Relaxed structures from a DFT study of Ga on Hf's site near the interface of amorphous HfO2 on amorphous InGa3Zn2O8

They can include metastable forms and reference structures, such as a clean host or a free molecule. Learned potentials proposed many of the starting structures, and made any amorphous part.

A periodic cell (Ga31Hf39In10O160Zn20, net moment 1 μB), relaxed in r2SCAN:
260
Lattice="11 0 0 0 11 0 0 0 25.96" pbc="T T T"
O 6.259 8.379 0.02
Ga 0.832 4.827 0.216
O 0.598 1.326 0.381
Ga 1.799 9.343 0.558
O 4.501 5.729 0.739
O 4.274 10.976 0.668
O 0.503 8.055 0.826
O 3.436 8.442 0.92
Zn 4.757 1.879 0.987
O 10.254 5.823 0.969
In 9.7 2.428 1.09
O 7.678 9.948 1.334
Zn 7.264 0.842 1.719
O 1.822 5.512 1.683
O 7.175 5.857 1.726
Zn 7.077 7.962 1.79
In 9.776 9.808 1.826
O 1.035 10.366 1.936
Ga 1.392 1.3 2.119
O 6.21 2.61 2.15
Zn 5.712 4.561 2.091
Ga 4.505 9.762 2.094
O 3.15 2.023 2.172
Ga 0.501 6.776 2.275
O 9.03 7.778 2.346
O 0.59 3.048 2.371
O 9.335 0.849 2.466
In 3.464 6.761 2.467
O 8.886 3.713 2.566
Ga 8.889 5.599 2.55
Zn 2.633 3.839 2.696
O 5.245 8.07 2.853
O 5.774 0.049 2.996
O 1.702 7.856 3.17
O 4.246 4.887 3.373
O 3.347 10.159 3.474
Zn 7.548 2.849 3.637
O 10.59 5.798 3.571
Zn 4.052 1.004 3.697
Ga 1.503 9.672 3.723
Ga 0.18 4.075 3.888
O 10.318 9.645 3.985
O 1.185 0.766 4.055
O 8.188 6.044 4.323
In 10.102 0.796 4.5
In 9.088 7.945 4.501
Ga 6.773 10.659 4.473
O 1.911 4.282 4.566
Ga 5.498 7.855 4.695
O 7.13 8.891 4.695
O 3.512 6.901 4.847
O 8.04 1.005 4.919
O 10.278 2.949 5.028
O 6.629 3.555 5.124
O 3.688 1.987 5.25
Ga 3.489 5.048 5.157
Ga 7.263 5.17 5.615
O 1.653 9.362 5.588
O 5.921 6.412 5.725
O 5.907 0.286 5.97
In 1.919 1.245 6.018
Ga 2.8 8.058 6.067
Zn 5.076 2.887 6.167
O 4.616 8.713 6.297
O 9.782 7.923 6.461
O 10.853 0.357 6.566
Zn 0.056 9.348 6.702
Ga 7.498 1.173 6.762
Ga 10.484 3.406 6.79
O 4.085 4.52 6.835
O 10.644 5.176 7.142
Ga 4.795 10.391 7.085
O 1.092 2.657 7.349
O 8.033 5.144 7.325
O 3.11 0.064 7.391
Zn 5.686 7.276 7.386
O 6.327 2.36 7.578
O 9.119 2.364 7.572
Ga 9.221 6.579 7.587
O 2.135 7.426 7.655
O 8.379 10.786 7.715
Zn 1.053 5.857 8.145
Ga 9.955 0.706 8.215
O 7.44 7.632 8.192
O 0.569 9.795 8.621
O 5.836 10.374 8.588
Ga 4.289 4.666 8.747
In 7.734 3.577 8.83
Ga 7.559 9.426 8.772
O 4.628 6.698 8.88
Ga 2.314 10.382 8.908
Zn 1.859 2.62 9.033
O 10.359 6.808 9.145
Zn 5.568 1.498 9.163
O 3.883 2.841 9.154
Ga 2.944 7.418 9.383
O 6.06 4.661 9.533
O 2.485 5.436 9.484
O 3.562 9.201 9.578
O 7.353 1.784 9.87
Ga 10.899 8.661 9.95
O 9.107 9.16 9.886
O 2.068 0.792 10.018
O 10.082 1.078 10.036
In 6.45 6.668 10.105
O 6.593 8.877 10.475
O 9 4.117 10.562
Ga 9.741 5.835 10.618
O 1.485 7.76 10.571
Ga 4.997 9.879 10.631
O 4.965 0.707 10.775
O 1.363 3.181 10.813
Ga 8.441 1.008 11.044
O 8.288 6.772 11.144
Zn 0.591 0.369 11.162
In 3.453 2.076 11.206
Ga 2.01 4.947 11.3
Ga 8.209 8.748 11.543
O 0.163 5.329 11.645
O 3.657 4.132 11.679
O 0.168 9.56 11.734
O 5.275 6.721 11.846
In 10.577 3.111 12.061
O 8.45 10.531 12.08
Zn 7.947 4.125 12.333
O 4.657 9.417 12.397
O 8.354 2.152 12.545
Ga 4.89 5.114 12.532
Ga 1.222 8.145 12.483
O 2.165 6.385 12.824
O 3.1 1.042 12.943
O 0.146 1.236 12.87
O 6.286 4.125 13.159
Zn 5.846 8.087 13.163
O 7.735 8.238 13.254
O 10.681 7.465 13.366
Zn 9.953 10.54 13.356
O 1.167 3.654 13.546
O 9.508 4.492 13.565
Hf 0.3 5.568 13.823
Zn 3.765 10.324 13.772
O 2.223 8.726 14.042
Ga 7.623 1.513 14.18
Hf 1.767 1.833 14.197
O 4.216 5.261 14.301
Zn 9.059 7.653 14.529
Hf 3.193 6.98 14.69
O 8.477 0.031 14.811
O 5.916 2.004 14.839
O 5.021 7.805 14.896
O 0.016 10.431 15.009
Hf 5.479 3.987 15.155
O 2.769 0.078 15.347
O 8.778 2.481 15.325
O 1.659 5.761 15.36
O 5.338 10.379 15.352
O 3.259 2.727 15.469
O 10.099 6.064 15.543
O 7.08 5.118 15.677
Hf 8.99 4.38 15.796
O 0.655 1.833 15.896
Hf 9.851 0.847 16.104
Hf 4.539 1.026 16.135
O 7.949 8.012 16.075
Hf 1.451 9.513 16.062
Hf 6.07 8.828 16.465
O 2.693 7.793 16.566
O 10.951 8.134 16.756
O 10.908 4.088 16.921
Hf 0.663 6.244 17.074
Hf 1.81 3.014 17.17
O 5.309 3.939 17.15
O 5.39 7.159 17.53
O 9.952 10.401 17.544
O 5.859 1.161 17.637
O 8.397 4.329 17.701
Hf 9.06 8.507 17.744
O 2.062 10.192 17.808
O 3.404 1.847 17.883
O 9.453 1.834 17.908
Hf 6.726 5.596 17.865
O 7.376 9.667 17.924
O 2.114 4.86 18.021
O 4.864 9.65 18.061
Hf 3.588 8.078 18.456
O 0.981 1.946 18.673
O 8.137 6.854 18.662
O 10.681 5.749 18.848
Hf 5.192 2.796 18.873
Hf 10.033 3.635 18.85
O 1.578 7.512 18.968
Hf 6.297 10.879 19.248
Hf 9.939 0.428 19.288
Hf 2.555 0.507 19.318
O 6.004 4.729 19.5
O 10.064 8.408 19.553
O 3.776 6.465 19.704
O 6.843 2.065 19.819
Hf 1.714 5.631 19.94
O 4.526 0.922 20.005
O 3.106 9.428 20.101
O 0.672 10.786 20.139
O 8.258 10.774 20.143
O 8.79 4.508 20.211
O 0.624 3.957 20.368
Hf 9.399 6.478 20.416
O 9.752 2.1 20.492
O 4.07 3.431 20.453
Hf 0.884 8.772 20.523
O 6.055 9.717 20.978
O 2.273 1.59 21.173
Hf 4.685 5.305 21.213
Hf 7.587 3.238 21.277
O 0.348 6.782 21.256
O 7.996 7.661 21.314
Hf 0.478 2.317 21.53
O 2.595 5.576 21.763
Hf 8.034 9.597 21.83
Hf 4.274 9.021 21.878
O 10.211 9.468 21.931
Hf 4.133 1.992 22.019
O 6.593 4.875 22.007
O 5.235 7.162 22.039
O 2.209 8.421 22.169
O 9.095 5.681 22.441
O 6.162 2.127 22.502
O 4.144 10.942 22.524
O 4.19 3.967 22.919
Hf 7.202 6.642 22.946
O 8.642 2.81 22.96
O 0.418 3.478 23.142
Hf 1.574 6.737 23.092
O 0.365 0.929 23.239
O 7.186 8.666 23.523
O 8.618 10.747 23.497
Hf 10.607 10.143 23.743
Hf 9.594 4.389 23.896
O 3.125 1.706 24.032
O 0.26 8.185 23.964
O 4.243 8.911 24.018
Hf 7.061 2.182 24.395
O 3.064 6.354 24.414
O 0.275 5.778 24.534
O 5.768 5.946 24.477
Hf 3.886 10.851 24.564
O 6.03 0.291 24.674
Hf 1.22 2.174 24.66
O 8.47 6.498 24.722
Hf 4.1 4.469 24.806
O 1.895 10.273 24.957
O 7.985 3.897 25.095
Hf 7.459 9.95 25.166
O 5.383 2.986 25.404
Hf 10.152 7.344 25.412
Hf 4.611 7.442 25.356
O 10.631 3.488 25.534
O 2.29 3.81 25.487
O 9.562 9.4 25.516
Zn 7.165 5.462 25.828
O 8.164 1.251 25.884

A periodic cell (Ga31Hf39In10O160Zn20, charge -1), relaxed in r2SCAN:
260
Lattice="11 0 0 0 11 0 0 0 25.96" pbc="T T T"
O 6.251 8.39 0.025
Ga 0.835 4.831 0.205
O 0.615 1.333 0.376
Ga 1.8 9.344 0.55
O 4.507 5.735 0.74
O 4.258 10.978 0.659
O 0.495 8.065 0.833
O 3.433 8.443 0.915
Zn 4.76 1.879 0.974
O 10.258 5.822 0.968
In 9.719 2.421 1.086
O 7.684 9.955 1.331
Zn 7.27 0.849 1.699
O 1.826 5.506 1.676
O 7.177 5.852 1.711
Zn 7.076 7.96 1.789
In 9.786 9.803 1.82
O 1.054 10.367 1.934
Ga 1.409 1.292 2.119
O 6.217 2.605 2.135
Zn 5.716 4.558 2.085
Ga 4.5 9.759 2.082
O 3.163 2.023 2.174
Ga 0.512 6.773 2.272
O 9.031 7.779 2.326
O 0.602 3.039 2.374
O 9.357 0.844 2.46
Ga 8.898 5.593 2.522
In 3.474 6.75 2.472
O 8.891 3.707 2.55
Zn 2.645 3.836 2.702
O 5.239 8.067 2.858
O 5.774 0.046 2.966
O 1.72 7.849 3.157
O 4.257 4.88 3.377
O 3.36 10.156 3.479
Zn 7.558 2.837 3.623
O 10.598 5.795 3.565
Zn 4.07 1.004 3.7
Ga 1.52 9.657 3.729
Ga 0.195 4.073 3.886
O 10.338 9.63 3.969
O 1.206 0.751 4.057
O 8.185 6.048 4.274
Ga 6.779 10.635 4.431
In 10.124 0.789 4.497
In 9.1 7.934 4.487
O 1.925 4.277 4.567
Ga 5.489 7.854 4.704
O 7.137 8.872 4.67
O 8.054 0.968 4.897
O 3.5 6.878 4.864
O 10.286 2.95 5.02
O 6.623 3.546 5.093
Ga 3.506 5.028 5.18
O 3.707 1.976 5.259
Ga 7.258 5.168 5.549
O 1.669 9.313 5.592
O 5.923 6.402 5.71
O 5.902 0.248 5.925
In 1.953 1.192 6.027
Ga 2.806 8.013 6.119
Zn 5.094 2.875 6.19
O 4.63 8.665 6.32
O 9.79 7.896 6.445
O 10.88 0.312 6.536
Ga 7.502 1.083 6.735
Zn 0.078 9.3 6.712
Ga 10.533 3.389 6.786
O 4.124 4.511 6.859
Ga 4.819 10.352 7.082
O 10.648 5.144 7.217
O 8.03 5.164 7.248
O 1.125 2.617 7.326
Zn 5.705 7.2 7.41
O 3.125 10.998 7.391
O 9.164 2.315 7.532
O 6.382 2.306 7.556
Ga 9.218 6.589 7.611
O 2.148 7.39 7.709
O 8.405 10.754 7.723
Ga 10.003 0.65 8.185
O 7.452 7.603 8.205
Zn 1.024 5.841 8.275
O 5.902 10.387 8.535
In 7.787 3.58 8.647
O 0.562 9.783 8.625
Ga 4.271 4.634 8.82
Ga 7.548 9.392 8.794
O 4.644 6.612 8.907
Ga 2.332 10.327 8.924
Zn 1.839 2.621 9.04
O 3.871 2.826 9.142
Zn 5.6 1.434 9.155
O 10.347 6.833 9.168
Ga 2.945 7.363 9.46
O 6.13 4.582 9.635
O 2.466 5.424 9.593
O 3.6 9.15 9.579
O 9.086 9.188 9.926
O 2.074 0.766 9.988
O 10.076 1.026 9.997
O 7.305 1.993 10.039
Ga 10.883 8.702 10.007
In 6.417 6.644 10.195
O 8.985 4.13 10.415
O 6.55 8.87 10.486
Ga 9.687 5.84 10.633
O 1.472 7.801 10.612
O 4.978 0.663 10.78
O 1.236 3.138 10.774
Ga 4.947 9.842 10.761
Ga 8.475 0.959 10.991
O 8.269 6.816 11.136
Zn 0.628 0.451 11.202
In 3.471 2.012 11.186
Zn 7.247 3.553 11.433
Ga 1.95 4.787 11.452
Ga 8.159 8.745 11.584
O 3.676 4.059 11.663
O 0.08 5.324 11.691
O 0.187 9.616 11.778
O 5.203 6.686 11.884
In 10.398 3.18 12.083
O 8.395 10.544 12.097
O 8.342 2.183 12.46
Ga 1.228 8.144 12.519
O 4.574 9.351 12.465
Ga 4.838 5.077 12.588
O 2.934 1 12.88
O 0.038 1.303 12.867
O 2.208 6.361 12.863
O 6.36 4.131 12.984
Zn 5.817 8.059 13.236
O 1.357 3.743 13.333
O 10.679 7.445 13.345
O 7.708 8.255 13.289
Zn 9.942 10.6 13.329
Zn 3.704 10.32 13.797
O 9.803 4.255 13.869
Hf 0.33 5.579 13.867
Ga 7.435 1.657 14.049
Hf 1.705 1.93 14.128
O 2.193 8.661 14.125
O 4.394 5.211 14.406
Zn 9.027 7.652 14.521
O 5.62 1.983 14.617
Hf 3.241 6.891 14.731
O 8.457 0.351 14.771
O 4.993 7.829 14.982
O 10.929 10.371 15.037
Hf 5.942 4.035 15.101
O 2.677 0.121 15.339
O 7.853 2.97 15.27
O 1.676 5.692 15.407
O 5.256 10.417 15.438
O 2.994 2.725 15.527
O 10.107 6.188 15.576
O 7.224 5.476 15.74
O 0.435 1.958 15.757
Hf 9.042 4.463 15.824
Hf 1.464 9.504 16.029
Hf 9.827 0.801 16.112
Hf 4.444 1.117 16.084
O 7.969 8.198 16.066
Hf 6.055 8.895 16.496
O 2.649 7.726 16.603
O 10.973 8.188 16.819
O 5.423 3.934 17.044
O 10.877 4.143 16.952
Hf 1.722 3.033 17.134
Hf 0.697 6.311 17.098
O 5.78 1.192 17.608
O 5.381 7.215 17.574
O 10.004 10.428 17.553
O 8.379 4.365 17.742
Hf 9.062 8.549 17.75
O 9.381 1.876 17.828
O 2.144 10.141 17.808
O 3.35 1.929 17.912
Hf 6.731 5.672 17.858
O 7.402 9.756 17.947
O 2.104 4.847 18.044
O 4.895 9.661 18.156
Hf 3.575 8.12 18.463
O 0.885 1.85 18.606
O 8.148 6.908 18.654
Hf 5.169 2.847 18.811
Hf 9.976 3.686 18.847
O 10.681 5.78 18.865
O 1.565 7.525 18.998
Hf 6.29 10.936 19.244
Hf 2.541 0.512 19.294
Hf 9.957 0.5 19.257
O 5.957 4.767 19.467
O 10.062 8.435 19.579
O 3.756 6.5 19.718
O 6.813 2.106 19.783
Hf 1.71 5.636 19.942
O 4.503 0.953 20.006
O 3.087 9.454 20.132
O 0.655 10.802 20.145
O 8.77 4.561 20.238
O 8.285 10.835 20.161
O 0.621 3.948 20.345
O 4.066 3.457 20.439
Hf 9.404 6.523 20.425
O 9.718 2.156 20.463
Hf 0.88 8.792 20.54
O 6.066 9.767 20.991
O 2.25 1.621 21.154
Hf 4.681 5.324 21.191
Hf 7.569 3.252 21.259
O 0.343 6.793 21.277
O 7.982 7.69 21.31
Hf 0.455 2.333 21.521
O 2.588 5.578 21.768
Hf 8.038 9.633 21.818
Hf 4.278 9.042 21.868
Hf 4.124 2.007 21.978
O 6.59 4.896 21.989
O 5.237 7.184 22.034
O 10.217 9.471 21.953
O 2.211 8.431 22.188
O 6.161 2.138 22.488
O 9.093 5.722 22.461
O 4.133 10.96 22.518
O 8.643 2.825 22.938
O 4.192 3.973 22.908
Hf 7.195 6.666 22.939
O 0.414 3.493 23.132
Hf 1.573 6.747 23.09
O 0.356 0.943 23.236
O 7.188 8.687 23.522
O 8.617 10.769 23.5
Hf 10.611 10.152 23.753
Hf 9.591 4.399 23.882
O 3.118 1.716 24.026
O 0.262 8.193 23.979
O 4.247 8.925 24.015
Hf 7.063 2.188 24.377
O 3.061 6.361 24.42
O 0.268 5.785 24.535
O 5.759 5.956 24.467
Hf 1.22 2.183 24.649
Hf 3.881 10.866 24.553
O 6.028 0.303 24.676
O 8.453 6.53 24.737
Hf 4.102 4.475 24.788
O 1.888 10.276 24.947
O 7.976 3.912 25.067
Hf 7.458 9.957 25.161
O 5.385 2.993 25.394
Hf 10.146 7.35 25.415
Hf 4.605 7.452 25.35
O 10.627 3.494 25.526
O 2.29 3.819 25.474
O 9.562 9.411 25.517
Zn 7.153 5.469 25.814
O 8.172 1.268 25.876

A periodic cell (Ga31Hf39In10O160Zn20, charge -1), relaxed in r2SCAN:
260
Lattice="11 0 0 0 11 0 0 0 25.96" pbc="T T T"
O 6.249 8.4 0.025
Ga 0.845 4.837 0.2
O 0.621 1.327 0.384
Ga 1.794 9.346 0.551
O 4.498 5.735 0.744
O 4.25 10.979 0.661
O 0.489 8.066 0.836
O 3.424 8.444 0.917
Zn 4.758 1.875 0.985
O 10.252 5.819 0.955
In 9.728 2.431 1.097
O 7.685 9.96 1.324
Zn 7.274 0.849 1.705
O 1.813 5.508 1.678
O 7.158 5.847 1.709
Zn 7.064 7.959 1.787
In 9.782 9.798 1.813
O 1.041 10.362 1.933
Ga 1.399 1.286 2.132
O 6.213 2.6 2.134
Zn 5.704 4.553 2.094
Ga 4.487 9.758 2.086
O 3.151 2.02 2.174
Ga 0.491 6.769 2.272
O 9.014 7.772 2.318
O 0.586 3.036 2.375
O 9.346 0.843 2.454
Ga 8.876 5.594 2.52
In 3.455 6.753 2.472
O 8.876 3.708 2.553
Zn 2.622 3.83 2.702
O 5.222 8.066 2.855
O 5.754 0.042 2.96
O 1.695 7.846 3.156
O 4.23 4.881 3.373
O 3.338 10.152 3.476
Zn 7.55 2.821 3.632
O 10.569 5.793 3.561
Zn 4.049 0.995 3.706
Ga 1.498 9.653 3.727
Ga 0.158 4.067 3.886
O 10.309 9.622 3.96
O 1.171 0.747 4.051
O 8.145 6.05 4.261
Ga 6.741 10.631 4.437
In 10.079 0.775 4.487
In 9.066 7.931 4.479
O 1.887 4.282 4.556
Ga 5.455 7.862 4.707
O 7.106 8.87 4.67
O 7.998 0.982 4.876
O 3.466 6.889 4.851
O 10.242 2.938 5.008
O 6.569 3.547 5.07
O 3.652 1.988 5.24
Ga 3.462 5.042 5.163
Ga 7.207 5.169 5.525
O 1.64 9.317 5.587
O 5.87 6.399 5.7
O 5.844 0.238 5.921
In 1.901 1.21 6.014
Ga 2.772 8.013 6.114
Zn 5.033 2.892 6.166
O 4.587 8.674 6.321
O 9.756 7.874 6.43
O 10.826 0.282 6.502
Ga 7.428 1.112 6.721
Zn 0.045 9.269 6.694
Ga 10.432 3.381 6.782
O 4.048 4.518 6.84
Ga 4.769 10.36 7.1
O 7.986 5.143 7.209
O 10.586 5.135 7.197
O 1.02 2.59 7.325
O 3.072 0.025 7.383
Zn 5.645 7.183 7.409
O 6.278 2.302 7.544
O 9.049 2.297 7.488
Ga 9.147 6.577 7.593
O 2.076 7.378 7.684
O 8.309 10.731 7.66
Ga 9.908 0.627 8.102
Zn 0.966 5.829 8.237
O 7.411 7.585 8.16
In 7.66 3.598 8.639
O 0.509 9.73 8.606
O 5.825 10.375 8.578
Ga 4.193 4.647 8.784
Ga 7.481 9.372 8.763
O 4.554 6.652 8.895
Ga 2.258 10.327 8.892
Zn 1.784 2.594 9.018
Zn 5.445 1.537 9.185
O 3.77 2.844 9.152
O 10.291 6.826 9.153
Ga 2.867 7.381 9.441
O 5.992 4.621 9.525
O 3.514 9.155 9.542
O 2.398 5.437 9.58
O 9.995 0.965 9.892
O 9.003 9.177 9.89
O 1.966 0.734 9.991
O 7.161 2.047 10.045
Ga 10.783 8.635 9.955
In 6.348 6.608 10.185
O 8.875 4.194 10.289
O 6.467 8.794 10.441
Ga 9.619 5.83 10.622
O 1.397 7.803 10.625
Ga 4.913 9.852 10.661
O 4.804 0.669 10.752
O 1.235 3.129 10.77
Ga 8.393 0.99 10.892
Zn 0.474 0.296 11.085
O 8.208 6.818 11.135
In 3.299 1.981 11.258
Ga 1.909 4.827 11.4
Zn 7.373 3.473 11.582
Ga 8.067 8.734 11.557
O 3.585 4.021 11.717
O 0.02 5.282 11.673
O 10.961 9.51 11.796
O 5.173 6.631 11.912
In 10.424 3.128 12.027
O 8.104 10.568 11.971
O 8.625 2.183 12.278
O 4.542 9.322 12.372
Ga 1.075 8.065 12.52
Ga 4.807 5.013 12.57
O 0.009 1.133 12.765
O 2.132 6.283 12.85
O 2.837 0.944 12.995
O 6.298 4.035 12.998
Zn 9.691 10.687 13.125
Zn 5.774 8.069 13.195
O 7.671 8.254 13.302
O 1.224 3.6 13.363
O 10.594 7.329 13.421
Zn 3.501 10.201 13.611
O 9.672 4.252 13.829
Hf 0.279 5.47 13.892
O 2.077 8.601 14.073
Hf 1.429 1.766 14.152
O 4.379 5.204 14.426
Zn 8.923 7.433 14.508
Hf 3.194 6.888 14.707
O 5.595 1.98 14.849
O 8.735 10.859 14.797
Ga 7.159 0.867 14.917
O 4.934 7.916 14.963
Hf 5.87 3.996 15.064
O 0.543 10.975 15.21
O 1.7 5.615 15.403
O 8.253 2.256 15.549
O 3.269 10.498 15.511
O 5.963 10.577 15.467
O 2.835 2.299 15.588
O 0.082 2.426 15.644
O 7.392 5.106 15.638
O 10.144 5.95 15.67
Hf 9.236 4.057 15.84
Hf 9.879 0.882 16.132
O 7.959 7.906 16.14
Hf 1.528 9.485 16.131
Hf 4.421 0.956 16.221
Hf 6.143 8.797 16.474
O 2.679 7.652 16.61
O 10.988 8.136 16.724
O 5.446 3.964 17.052
Hf 0.715 6.243 17.098
Hf 1.747 3.021 17.178
O 10.979 4.157 17.178
O 10.064 10.396 17.52
O 5.893 1.201 17.643
O 5.451 7.159 17.582
Hf 9.122 8.497 17.746
O 8.464 4.299 17.759
Hf 6.861 5.601 17.805
O 9.475 1.846 17.938
O 7.458 9.673 17.936
O 2.155 10.107 17.883
O 3.457 1.925 17.961
O 4.908 9.692 17.991
O 2.213 4.825 18.06
Hf 3.651 8.076 18.443
O 0.991 1.743 18.522
O 8.231 6.859 18.695
Hf 5.261 2.857 18.812
Hf 10.019 3.654 18.951
O 10.755 5.798 18.95
O 1.636 7.523 19.004
Hf 6.367 10.928 19.231
Hf 10.038 0.414 19.27
Hf 2.641 0.49 19.341
O 6.078 4.765 19.454
O 10.12 8.462 19.562
O 3.818 6.476 19.714
O 6.891 2.097 19.811
Hf 1.76 5.62 19.94
O 4.597 0.923 20.023
O 3.201 9.426 20.119
O 8.323 10.812 20.14
O 0.753 10.795 20.2
O 0.719 3.888 20.336
O 8.839 4.545 20.321
O 9.832 2.079 20.495
O 4.174 3.447 20.453
Hf 9.448 6.526 20.456
Hf 0.952 8.777 20.535
O 6.107 9.744 20.957
O 2.334 1.613 21.14
Hf 4.725 5.326 21.195
Hf 7.574 3.264 21.292
O 0.388 6.805 21.298
O 8.028 7.698 21.333
Hf 0.529 2.286 21.551
O 2.633 5.584 21.77
Hf 8.071 9.639 21.822
Hf 4.34 9.04 21.877
O 10.241 9.48 21.948
Hf 4.187 2.005 22.002
O 6.617 4.907 22.014
O 5.272 7.182 22.04
O 2.259 8.439 22.182
O 6.201 2.135 22.515
O 9.123 5.747 22.514
O 4.196 10.959 22.531
O 8.675 2.812 22.941
O 4.22 3.968 22.917
Hf 7.217 6.687 22.964
O 0.455 3.478 23.139
Hf 1.605 6.759 23.093
O 0.406 0.932 23.246
O 7.162 8.719 23.504
O 8.643 10.768 23.505
Hf 10.637 10.148 23.756
Hf 9.639 4.37 23.87
O 3.147 1.711 24.03
O 0.292 8.197 23.978
O 4.253 8.918 24.026
Hf 7.086 2.2 24.409
O 3.076 6.354 24.425
O 0.286 5.785 24.528
O 5.767 5.959 24.476
Hf 3.897 10.856 24.563
O 6.047 0.314 24.702
Hf 1.252 2.175 24.674
Hf 4.12 4.478 24.798
O 8.421 6.624 24.771
O 1.895 10.281 24.949
O 8.009 3.938 25.055
Hf 7.471 9.957 25.159
O 5.407 3.002 25.409
Hf 10.159 7.349 25.407
Hf 4.61 7.449 25.367
O 10.651 3.487 25.529
O 2.309 3.816 25.485
O 9.58 9.418 25.513
Zn 7.172 5.479 25.813
O 8.196 1.285 25.885
